Compound  Case  Theory  Remark  Result
Na + Fe system (two neutral atoms in free space)  vs. Ecm, classical scattering on the repulsive part of V(r), lowest state found  scalar-relativistic LDA  not checked against measurements  MTCS at 100 eV 2.68 Å²; MTCS at 300 eV 1.50 Å²; MTCS at 1000 eV 0.701 Å²; MTCS at 3000 eV 0.324 Å²
gas-phase dissociative ionization e⁻ + InH(NEt2) → In(NEt2)⁺ + H + 2 e⁻  -  B2GP-PLYP-D3(BJ)//ωB97X-D3(BJ)  not checked against measurements  thermochemical onset at 0 K 7.64 eV